Relaxed structures from a DFT study of interstitial Ti at the 90° Shockley partial in Ge (Fd-3m)

They can include metastable forms and reference structures, such as a clean host or a free molecule. Learned potentials proposed many of the starting structures, and made any amorphous part.

The defect in the dipole's cell (Ge576Ti), relaxed in r2SCAN:
577
Lattice="19.6782 -19.7375 0.0104 21.9969 19.7375 -0.0297 0 0 16.0607" pbc="T T T"
Ge 20.505 -16.862 0.016
Ge 22.784 -16.016 0.016
Ge 15.692 -13.622 0.006
Ge 22.695 -13.557 0.011
Ge 18.023 -12.774 0.009
Ge 24.974 -12.684 0.01
Ge 10.997 -10.316 0.013
Ge 18.005 -10.3 0.01
Ge 24.957 -10.239 0.008
Ge 20.332 -9.469 0.009
Ge 20.372 -7.004 0.012
Ge 27.297 -6.966 0.003
Ge 15.731 -6.175 0.005
Ge 22.699 -6.172 0.01
Ge 29.609 -6.158 0.022
Ge 8.616 -6.148 0.009
Ge 36.403 -3.884 0.042
Ge 8.537 -3.67 -0.001
Ge 15.836 -3.703 0.006
Ge 22.808 -3.712 0.014
Ge 3.842 -2.877 0.021
Ge 18.21 -2.892 0.008
Ge 25.136 -2.875 0.013
Ge 18.515 -0.438 0.015
Ge 25.359 -0.418 0.02
Ge 1.156 0.412 0.038
Ge 20.847 0.407 0.001
Ge 27.692 0.412 0.002
Ge 35.427 2.714 0.01
Ge 7.669 2.919 -0.003
Ge 21.134 2.86 0.008
Ge 28.101 2.854 0.001
Ge 14.349 3.015 0.021
Ge 30.513 3.622 0.042
Ge 23.474 3.702 0.01
Ge 16.652 3.756 0.008
Ge 30.592 6.111 0.018
Ge 16.716 6.191 0.009
Ge 23.595 6.162 0.004
Ge 32.953 6.906 0.007
Ge 19.023 6.99 0.002
Ge 25.932 6.984 0.007
Ge 19.053 9.434 0.004
Ge 12.159 9.465 -0.014
Ge 25.974 9.45 -0.001
Ge 14.462 10.25 0.02
Ge 21.353 10.271 -0.005
Ge 28.307 10.268 0.007
Ge 14.446 12.682 0.048
Ge 21.327 12.727 -0.007
Ge 28.291 12.744 -0.006
Ge 16.756 13.437 0.006
Ge 23.629 13.56 -0.011
Ge 23.54 16.019 -0.013
Ge 18.936 16.82 -0.016
Ge 29.703 -3.701 0.052
Ge 32.012 -2.883 0.14
Ge 3.515 -0.413 0.086
Ge 7.954 0.45 0.073
Ge 13.92 0.636 0.281
Ge 32.66 -0.514 0.603
Ge 11.601 0.648 1.31
Ge 11.034 3.001 1.845
Ge 12.201 -6.094 1.944
Ge 12.24 -3.586 1.877
Ge 34.832 -0.686 1.882
Ge 8.713 7.075 1.94
Ge 17.009 -16.883 2.007
Ge 19.312 -16.03 2.011
Ge 19.22 -13.572 2.015
Ge 26.122 -13.522 2.001
Ge 14.486 -12.823 2.017
Ge 21.526 -12.74 2.014
Ge 14.495 -10.322 2.009
Ge 21.499 -10.282 2.013
Ge 28.38 -10.239 1.986
Ge 16.834 -9.482 2.02
Ge 30.694 -9.486 2.004
Ge 9.832 -9.447 2.025
Ge 23.805 -9.44 2.016
Ge 30.697 -7.067 2.012
Ge 16.875 -7 2.024
Ge 23.841 -6.989 2.016
Ge 9.847 -6.935 2.01
Ge 19.22 -6.183 2.023
Ge 26.152 -6.164 2.01
Ge 5.045 -3.685 2.033
Ge 19.329 -3.715 2.029
Ge 26.251 -3.712 2.015
Ge 35.277 -3.07 2.042
Ge 21.677 -2.885 2.022
Ge 28.564 -2.902 2.044
Ge 7.367 -2.827 2.045
Ge 14.683 -2.826 1.992
Ge 21.906 -0.426 2.033
Ge 28.799 -0.44 1.986
Ge 17.488 0.411 2.047
Ge 24.244 0.421 2.019
Ge 39.369 0.396 1.972
Ge 4.263 2.887 2.016
Ge 17.707 2.868 2.02
Ge 24.609 2.869 2.02
Ge 34.12 3.487 2.015
Ge 20.027 3.693 2.019
Ge 26.99 3.684 2.033
Ge 6.507 3.773 1.983
Ge 13.263 3.896 2.001
Ge 34.142 6.017 1.996
Ge 20.139 6.148 2.012
Ge 27.093 6.154 2.017
Ge 13.291 6.302 2.013
Ge 29.456 6.942 2.045
Ge 15.603 7.026 2.015
Ge 22.454 6.99 2.011
Ge 29.493 9.439 2.015
Ge 15.613 9.453 2.023
Ge 22.498 9.45 2.007
Ge 17.915 10.244 2.018
Ge 24.817 10.283 2.005
Ge 17.893 12.678 2.026
Ge 24.801 12.748 2.001
Ge 20.167 13.544 2
Ge 27.12 13.585 2.001
Ge 20.08 15.997 1.998
Ge 22.353 16.841 1.993
Ge 22.027 19.301 1.992
Ge 32.986 -6.273 2.088
Ge 32.99 -3.849 2.139
Ge 15.174 -0.393 2.09
Ge 4.682 0.437 2.092
Ge 31.652 2.743 2.08
Ge 7.095 -0.354 2.2
Ge 31.133 0.314 2.331
Ge 11.741 -0.361 3.612
Ge 11.138 -2.771 3.912
Ge 35.866 0.333 3.884
Ge 9.881 3.859 3.866
Ge 9.868 6.283 3.925
Ge 20.495 -16.858 4.024
Ge 22.778 -16.013 4.027
Ge 15.722 -13.597 4.019
Ge 22.683 -13.562 4.024
Ge 18.042 -12.76 4.023
Ge 24.972 -12.727 4.019
Ge 11.004 -10.317 4.025
Ge 18.021 -10.293 4.023
Ge 24.939 -10.282 4.019
Ge 20.343 -9.466 4.022
Ge 27.233 -9.46 4.003
Ge 13.333 -9.444 4.008
Ge 20.383 -7.004 4.024
Ge 27.243 -7.032 4.016
Ge 13.354 -6.937 3.986
Ge 29.553 -6.296 4.015
Ge 22.704 -6.169 4.023
Ge 8.688 -6.06 4.03
Ge 15.716 -6.143 4.031
Ge 29.589 -3.89 4.029
Ge 15.792 -3.661 4.04
Ge 22.813 -3.712 4.023
Ge 8.681 -3.537 4.024
Ge 3.814 -2.882 4.029
Ge 18.186 -2.876 4.04
Ge 25.136 -2.881 4.019
Ge 38.244 -0.455 3.959
Ge 3.48 -0.42 4.034
Ge 25.353 -0.424 4.01
Ge 1.148 0.419 4.01
Ge 27.676 0.379 3.976
Ge 28.14 2.817 4.043
Ge 35.487 2.793 3.984
Ge 14.281 2.905 3.986
Ge 21.14 2.861 4.028
Ge 7.617 3.019 4.018
Ge 16.594 3.7 4.021
Ge 23.48 3.706 4.025
Ge 37.8 3.672 3.986
Ge 16.691 6.152 4.02
Ge 23.602 6.17 4.017
Ge 32.985 6.909 4.01
Ge 19.003 6.962 4.019
Ge 25.941 7 4.017
Ge 12.156 7.075 4.018
Ge 19.043 9.409 4.019
Ge 12.154 9.494 4.024
Ge 25.993 9.473 4.01
Ge 14.47 10.241 4.037
Ge 21.34 10.263 4.012
Ge 28.332 10.31 4.011
Ge 21.318 12.72 4.008
Ge 28.34 12.801 4.003
Ge 16.744 13.485 4.036
Ge 23.617 13.554 4.005
Ge 23.522 16.01 4
Ge 18.93 16.827 4.007
Ge 36.375 -3.82 4.063
Ge 18.474 -0.42 4.108
Ge 14.033 0.44 4.07
Ge 20.834 0.409 4.07
Ge 30.583 3.577 4.121
Ge 30.625 6.081 4.068
Ge 14.461 12.662 4.062
Ge 31.828 -3.007 4.158
Ge 8.058 0.632 4.301
Ge 31.255 -0.65 4.652
Ge 10.364 0.642 5.345
Ge 28.953 -0.629 5.779
Ge 10.915 2.986 5.874
Ge 17.015 -16.878 6.031
Ge 19.316 -16.034 6.037
Ge 19.22 -13.574 6.036
Ge 26.117 -13.507 6.042
Ge 14.548 -12.754 6.026
Ge 21.525 -12.745 6.035
Ge 14.527 -10.275 6.014
Ge 21.494 -10.287 6.034
Ge 28.385 -10.252 6.006
Ge 9.836 -9.452 6.034
Ge 16.861 -9.456 6.028
Ge 23.798 -9.456 6.028
Ge 30.686 -9.456 6.04
Ge 16.897 -6.987 6.027
Ge 23.827 -7.007 6.032
Ge 30.689 -7.034 6.047
Ge 9.848 -6.945 6.034
Ge 19.24 -6.175 6.032
Ge 26.133 -6.196 6.025
Ge 12.197 -6.101 6.011
Ge 26.203 -3.758 6.031
Ge 5.028 -3.702 6.024
Ge 19.352 -3.713 6.033
Ge 12.227 -3.597 5.988
Ge 28.509 -3.01 6.015
Ge 21.701 -2.88 6.035
Ge 35.195 -2.942 6.024
Ge 7.33 -2.822 6.019
Ge 34.948 -0.466 5.967
Ge 21.986 -0.428 6.05
Ge 24.322 0.419 6.039
Ge 39.387 0.401 5.961
Ge 4.26 2.9 6.027
Ge 17.686 2.863 6.035
Ge 24.618 2.874 6.029
Ge 34.306 3.648 6.022
Ge 13.224 3.745 6.004
Ge 20.015 3.684 6.029
Ge 26.987 3.692 6.023
Ge 6.511 3.795 6.044
Ge 20.133 6.141 6.025
Ge 34.227 6.126 6.01
Ge 13.259 6.192 6.013
Ge 27.095 6.162 6.021
Ge 15.57 6.978 6.027
Ge 22.449 6.984 6.021
Ge 29.447 6.977 6.034
Ge 8.727 7.052 5.961
Ge 15.598 9.415 6.038
Ge 22.496 9.445 6.017
Ge 29.49 9.462 6.019
Ge 17.904 10.222 6.024
Ge 24.813 10.276 6.014
Ge 17.891 12.659 6.023
Ge 24.796 12.739 6.009
Ge 20.164 13.542 6.014
Ge 27.11 13.574 6.005
Ge 20.089 15.999 6.011
Ge 22.363 16.847 6.011
Ge 22.067 19.314 5.997
Ge 32.993 -6.273 6.075
Ge 32.971 -3.853 6.122
Ge 14.637 -2.824 6.074
Ge 6.812 -0.383 6.125
Ge 4.51 0.434 6.064
Ge 17.304 0.419 6.114
Ge 31.979 2.791 6.096
Ge 14.883 -0.355 6.214
Ge 32.654 0.377 6.333
Ge 10.23 -0.391 7.622
Ge 10.859 -2.805 7.918
Ge 27.967 0.354 7.893
Ge 9.881 3.846 7.916
Ge 20.5 -16.86 8.049
Ge 22.781 -16.016 8.048
Ge 15.729 -13.581 8.041
Ge 22.692 -13.559 8.044
Ge 18.048 -12.746 8.046
Ge 24.971 -12.689 8.042
Ge 11.009 -10.307 8.044
Ge 18.023 -10.278 8.043
Ge 24.95 -10.246 8.04
Ge 13.345 -9.465 8.024
Ge 20.346 -9.454 8.043
Ge 27.252 -9.424 8.015
Ge 13.383 -6.975 8.003
Ge 20.385 -6.991 8.046
Ge 27.281 -6.983 8.033
Ge 15.738 -6.168 8.037
Ge 22.712 -6.163 8.044
Ge 8.617 -6.146 8.037
Ge 36.357 -3.815 7.998
Ge 8.538 -3.668 8.029
Ge 15.842 -3.698 8.04
Ge 22.825 -3.701 8.048
Ge 3.847 -2.874 8.05
Ge 18.216 -2.888 8.042
Ge 25.16 -2.87 8.041
Ge 38.354 -0.451 7.991
Ge 25.535 -0.425 7.983
Ge 20.861 0.405 8.038
Ge 36.04 0.351 7.976
Ge 28.194 2.825 7.982
Ge 35.517 2.792 8.034
Ge 7.665 2.92 8.027
Ge 21.134 2.859 8.036
Ge 30.603 3.609 8.014
Ge 23.471 3.701 8.027
Ge 37.818 3.688 8.024
Ge 16.647 3.757 8.04
Ge 30.635 6.105 8.014
Ge 16.712 6.192 8.039
Ge 23.593 6.162 8.028
Ge 9.859 6.27 7.971
Ge 32.993 6.923 8.013
Ge 12.156 7.047 8.016
Ge 19.021 6.984 8.031
Ge 25.929 6.987 8.022
Ge 19.056 9.424 8.028
Ge 12.156 9.472 8.026
Ge 25.974 9.454 8.022
Ge 14.467 10.237 8.044
Ge 21.352 10.273 8.024
Ge 28.303 10.283 8.02
Ge 21.331 12.728 8.019
Ge 28.289 12.754 8.016
Ge 16.74 13.486 8.01
Ge 23.631 13.563 8.018
Ge 23.547 16.021 8.015
Ge 18.923 16.82 8.009
Ge 29.59 -6.184 8.055
Ge 29.64 -3.739 8.057
Ge 3.522 -0.411 8.113
Ge 18.524 -0.435 8.051
Ge 1.165 0.416 8.063
Ge 7.952 0.451 8.102
Ge 14.345 3.015 8.053
Ge 14.455 12.663 8.064
Ge 31.957 -2.998 8.168
Ge 13.913 0.636 8.313
Ge 32.483 -0.63 8.581
Ge 11.597 0.648 9.343
Ge 34.761 -0.666 9.794
Ge 12.239 -3.584 9.908
Ge 11.031 3.001 9.876
Ge 26.123 -13.519 10.035
Ge 14.495 -12.813 10.047
Ge 14.5 -10.313 10.041
Ge 21.507 -10.275 10.048
Ge 28.379 -10.235 10.022
Ge 30.687 -9.471 10.046
Ge 9.834 -9.443 10.049
Ge 9.848 -6.932 10.042
Ge 26.165 -6.152 10.045
Ge 12.202 -6.091 9.975
Ge 35.25 -3.054 10.018
Ge 14.683 -2.826 10.023
Ge 21.979 -0.426 10.041
Ge 28.87 -0.438 10.029
Ge 24.356 0.407 9.996
Ge 39.413 0.401 10.001
Ge 4.263 2.888 10.048
Ge 17.706 2.871 10.05
Ge 24.623 2.865 10.019
Ge 34.151 3.5 10.026
Ge 20.027 3.693 10.046
Ge 26.998 3.669 9.989
Ge 6.506 3.775 10.015
Ge 13.261 3.896 10.032
Ge 34.155 6.026 10.018
Ge 20.139 6.147 10.04
Ge 27.1 6.148 10.013
Ge 13.291 6.302 10.045
Ge 15.602 7.027 10.048
Ge 22.455 6.989 10.036
Ge 29.451 6.971 10.014
Ge 8.712 7.079 9.975
Ge 22.499 9.45 10.034
Ge 29.489 9.459 10.018
Ge 17.915 10.243 10.029
Ge 24.817 10.282 10.03
Ge 17.895 12.676 10.013
Ge 24.802 12.747 10.029
Ge 20.17 13.54 10.024
Ge 27.121 13.585 10.03
Ge 20.084 15.989 10.011
Ge 22.356 16.84 10.017
Ge 22.054 19.302 10.022
Ge 17.033 -16.88 10.052
Ge 19.327 -16.024 10.06
Ge 19.227 -13.567 10.052
Ge 21.532 -12.733 10.05
Ge 16.84 -9.475 10.053
Ge 23.812 -9.432 10.05
Ge 16.881 -6.994 10.057
Ge 23.852 -6.98 10.052
Ge 30.691 -7.047 10.059
Ge 32.997 -6.316 10.103
Ge 19.228 -6.177 10.055
Ge 5.045 -3.685 10.064
Ge 19.341 -3.709 10.062
Ge 26.272 -3.699 10.052
Ge 21.695 -2.88 10.054
Ge 28.591 -2.887 10.077
Ge 7.366 -2.826 10.075
Ge 15.172 -0.392 10.119
Ge 4.684 0.438 10.123
Ge 17.485 0.414 10.075
Ge 31.68 2.786 10.07
Ge 15.613 9.452 10.055
Ge 33.002 -3.911 10.161
Ge 7.095 -0.354 10.23
Ge 31.171 0.377 10.332
Ge 11.739 -0.361 11.643
Ge 11.136 -2.771 11.943
Ge 35.837 0.234 11.889
Ge 9.881 3.859 11.897
Ge 15.702 -13.631 12.048
Ge 13.327 -9.447 12.037
Ge 27.259 -9.413 12.037
Ge 13.352 -6.938 12.018
Ge 36.413 -3.864 12.007
Ge 38.259 -0.458 11.958
Ge 25.395 -0.412 12.045
Ge 1.161 0.419 12.044
Ge 27.725 0.426 12.001
Ge 35.44 2.714 12.013
Ge 14.284 2.904 12.016
Ge 21.148 2.861 12.049
Ge 28.086 2.873 12.038
Ge 7.617 3.018 12.049
Ge 37.77 3.631 12.027
Ge 23.491 3.698 12.034
Ge 30.469 3.697 12.013
Ge 23.607 6.165 12.038
Ge 30.582 6.161 12.048
Ge 9.868 6.283 11.957
Ge 32.96 6.909 12.013
Ge 19.005 6.967 12.046
Ge 25.947 6.989 12.027
Ge 12.156 7.075 12.049
Ge 19.042 9.415 12.041
Ge 25.995 9.466 12.031
Ge 21.342 10.26 12.042
Ge 28.332 10.303 12.034
Ge 21.318 12.716 12.036
Ge 28.339 12.797 12.032
Ge 16.758 13.451 12.026
Ge 23.617 13.55 12.034
Ge 23.52 16.006 12.028
Ge 18.95 16.827 12.019
Ge 20.512 -16.856 12.062
Ge 22.791 -16.004 12.065
Ge 22.695 -13.55 12.057
Ge 18.027 -12.775 12.058
Ge 24.985 -12.706 12.052
Ge 10.998 -10.314 12.056
Ge 18.014 -10.304 12.055
Ge 24.962 -10.254 12.052
Ge 20.34 -9.469 12.056
Ge 20.385 -7.005 12.057
Ge 27.294 -6.967 12.053
Ge 22.71 -6.164 12.057
Ge 29.606 -6.168 12.064
Ge 8.686 -6.061 12.06
Ge 15.714 -6.145 12.061
Ge 15.792 -3.661 12.07
Ge 22.828 -3.706 12.059
Ge 29.714 -3.717 12.075
Ge 8.678 -3.538 12.055
Ge 3.813 -2.886 12.061
Ge 18.187 -2.875 12.067
Ge 25.159 -2.87 12.057
Ge 3.487 -0.423 12.069
Ge 18.49 -0.42 12.123
Ge 14.031 0.44 12.098
Ge 20.859 0.406 12.071
Ge 16.596 3.703 12.052
Ge 16.692 6.155 12.052
Ge 12.155 9.494 12.055
Ge 14.471 10.239 12.072
Ge 14.463 12.66 12.096
Ge 32.007 -2.866 12.152
Ge 32.462 -0.412 12.265
Ge 8.056 0.631 12.333
Ge 10.362 0.642 13.377
Ge 34.986 -0.832 13.935
Ge 10.917 2.985 13.904
Ge 14.492 -10.319 14.043
Ge 28.388 -10.247 14.035
Ge 12.194 -6.102 14.041
Ge 12.225 -3.597 14.018
Ge 28.703 -0.486 14.047
Ge 39.389 0.386 13.973
Ge 31.59 2.833 14.012
Ge 34.159 3.551 14.014
Ge 13.226 3.742 14.033
Ge 34.129 6.077 14.042
Ge 13.262 6.188 14.04
Ge 22.457 6.979 14.049
Ge 8.728 7.056 13.99
Ge 22.498 9.44 14.047
Ge 24.817 10.267 14.043
Ge 17.891 12.659 14.045
Ge 24.795 12.732 14.039
Ge 20.165 13.537 14.044
Ge 27.111 13.564 14.039
Ge 20.084 15.992 14.037
Ge 22.36 16.842 14.039
Ge 22.071 19.309 14.027
Ge 17.015 -16.898 14.052
Ge 19.316 -16.039 14.069
Ge 19.218 -13.579 14.065
Ge 26.121 -13.505 14.073
Ge 14.495 -12.822 14.052
Ge 21.526 -12.741 14.066
Ge 21.5 -10.282 14.065
Ge 9.828 -9.454 14.066
Ge 16.835 -9.488 14.057
Ge 23.808 -9.441 14.059
Ge 30.684 -9.45 14.066
Ge 16.881 -7.008 14.056
Ge 23.844 -6.988 14.064
Ge 30.691 -7.026 14.076
Ge 9.845 -6.946 14.064
Ge 32.987 -6.268 14.11
Ge 19.227 -6.188 14.06
Ge 26.156 -6.159 14.061
Ge 5.026 -3.709 14.057
Ge 19.343 -3.723 14.06
Ge 26.254 -3.712 14.071
Ge 35.3 -3.202 14.055
Ge 21.692 -2.885 14.062
Ge 28.582 -2.935 14.083
Ge 7.327 -2.824 14.051
Ge 14.636 -2.824 14.103
Ge 21.97 -0.43 14.067
Ge 4.51 0.433 14.099
Ge 17.313 0.419 14.133
Ge 24.297 0.424 14.056
Ge 4.268 2.9 14.061
Ge 17.693 2.863 14.063
Ge 24.599 2.877 14.058
Ge 20.024 3.686 14.055
Ge 26.959 3.707 14.057
Ge 6.516 3.797 14.076
Ge 20.136 6.146 14.053
Ge 27.082 6.172 14.052
Ge 15.571 6.981 14.061
Ge 29.434 6.98 14.069
Ge 15.597 9.42 14.075
Ge 29.482 9.462 14.054
Ge 17.905 10.222 14.051
Ge 32.985 -3.844 14.157
Ge 6.811 -0.386 14.159
Ge 14.888 -0.354 14.239
Ge 31.011 0.229 14.231
Ti 33.326 0.878 14.503
Ge 10.232 -0.392 15.653
Ge 10.859 -2.806 15.948
Ge 9.884 3.846 15.945
Ge 27.26 -9.412 16.043
Ge 13.377 -6.984 16.031
Ge 38.333 -0.451 15.992
Ge 35.967 0.254 16.001
Ge 37.766 3.637 16.021
Ge 9.861 6.269 15.999
Ge 12.159 7.042 16.04
Ge 13.335 -9.478 16.054
